| Crystal | Symmetry | Case | Theory | Remark | Result |
|---|---|---|---|---|---|
| ordered Hg0.5Zn0.5Se | P3m1, no. 156 | (10-10) in-plane biaxial strain of -1.6% | MACE-MPA-0 (machine-learned potential) | - | strain energy 3.248 meV per atom; avg. in-plane stress (+ = tension) -1.194 GPa |
| L12 lanthanum tristannide | - | under uniaxial strain of +2.25% in the [001] direction | PET-MAD-S 1.6 (machine-learned potential) | - | strain energy 1.849 meV per atom; applied uniaxial stress (σ > 0 for tension) 0.893 GPa |
| ordered Ge0.4Si0.6 | R3m, no. 160 | (0001) in-plane biaxial strain of +2% | Tersoff (force field) | - | strain energy 10.33 meV per atom; avg. in-plane stress (+ = tension) 3.820 GPa |
| Ge3Hf3N8 | P-6 | -2% biaxial strain in the (0001) plane | PET-OMat-S (machine-learned potential) | - | strain energy 9.004 meV per atom; avg. in-plane stress (+ = tension) -4.800 GPa |
| AgCuHgI4 | P222, no. 16 | (001) in-plane biaxial strain of +1% | GGA-PBE | - | strain energy 0.435 meV per atom; avg. in-plane stress (+ = tension) 0.207 GPa |
| LuGe2 | Cmmm | +1% biaxial strain in the (100) plane | SevenNet-l3i5 (machine-learned potential) | doubtful: it relaxed to a cell whose proportions differ from the given one's by over 8% | strain energy 1.232 meV per atom; avg. in-plane stress (+ = tension) 0.962 GPa |
| ZrPtS4 | P2/m | +3% uniaxial strain along [010] | r2SCAN+SOC | doubtful: it includes the strain energy of another functional's geometry | strain energy 6.063 meV per atom |
| cubic double perovskite barium yttrium niobate | - | (111) in-plane biaxial strain of -1% | LAK | - | strain energy 2.710 meV per atom; avg. in-plane stress (+ = tension) -2.647 GPa |
| tetragonal calcium titanium trioxide | - | under uniaxial strain of +2.25% in the [100] direction | GGA-PBE | - | strain energy 3.932 meV per atom; applied uniaxial stress (σ > 0 for tension) 4.935 GPa |
| paraelectric LiNbO3 | R-3c | +1.5% biaxial strain in the (0001) plane | WC | - | strain energy 3.871 meV per atom; avg. in-plane stress (+ = tension) 3.842 GPa |
| Ba2Zr2Ti3O12 | R-3 | +1.5% uniaxial strain along [11-20] | GGA-PBEsol | - | strain energy 1.681 meV per atom; applied uniaxial stress (σ > 0 for tension) 2.970 GPa |
| Cd5Hg2SeTe6 | Imm2, no. 44 | +3% equibiaxial strain in (001), other strain components zero | GGA-PBE | - | strain energy 14.07 meV per atom; avg. in-plane stress (+ = tension) 1.993 GPa |
| KInOSe | Pmm2, no. 25 | under uniaxial strain of +1.2% in the [100] direction | MACE-MPA-0 (machine-learned potential) | - | strain energy 0.686 meV per atom; applied uniaxial stress (σ > 0 for tension) 0.703 GPa |
| PtSe2 | - | sheet, +1% uniaxial strain in its plane, at right angles to a shortest lattice vector | LDA | - | strain energy 0.826 meV per atom; uniaxial stress as force per unit width (positive for tension) 0.671 N/m |
| B4 magnesium monoxide | - | +1.12% shear deformation between [1-100] and [11-20] | PET-OMAD-S (machine-learned potential) | - | strain energy 0.198 meV per atom; shearing stress (τ) 0.480 GPa |
| germanium monophosphide (GeP) | - | 2D form, biaxially strained in plane by -2.4% | PET-OMat-S (machine-learned potential) | - | strain energy 11.27 meV per atom; mean in-plane stress (σxx + σyy)/2 (negative in compression) -2.494 N/m |
| cubic aluminium arsenide | - | under uniaxial strain of -1.5% in the [111] direction | MACE-MPA-0 (machine-learned potential) | - | strain energy 2.024 meV per atom; applied uniaxial stress (σ > 0 for tension) -1.839 GPa |
| rubidium hydroxide (RbOH) | Cmcm, no. 63 | +4.5% shear deformation between [010] and [001] | GGA-PBE | - | strain energy 0.205 meV per atom; shearing stress (τ) 0.091 GPa |
| Si5GeN8 | Pm | +1.5% uniaxial strain along [100] | PET-MAD-S 1.6 (machine-learned potential) | - | strain energy 2.016 meV per atom; applied uniaxial stress (σ > 0 for tension) 4.097 GPa |
| Au4In7Sb | Amm2, no. 38 | under uniaxial strain of -3% in the [010] direction | GGA-PBEsol | - | strain energy 4.673 meV per atom; applied uniaxial stress (σ > 0 for tension) -1.932 GPa |
| Tl2Ba2CuO6 | I4/mmm | -1.5% uniaxial strain along [001], other dimensions held | PET-OMAD-S (machine-learned potential) | - | strain energy 1.349 meV per atom; applied uniaxial stress (σ > 0 for tension) -1.882 GPa |
| ordered Cd0.5Mg0.5SnO3 | R3, no. 146 | (11-20) in-plane biaxial strain of +2.4% | MACE-MPA-0 (machine-learned potential) | - | strain energy 9.299 meV per atom; avg. in-plane stress (+ = tension) 4.778 GPa |
| CoPb2TeO6 | Fm-3m, no. 225 | (001) in-plane biaxial strain of +3% | PET-OMat-S (machine-learned potential) | not the ground state | strain energy 10.40 meV per atom; avg. in-plane stress (+ = tension) 4.186 GPa |
| AuAgSn3 | C2, no. 5 | under uniaxial strain of +3% in the [100] direction | GGA-PBEsol | doubtful | strain energy 2.267 meV per atom |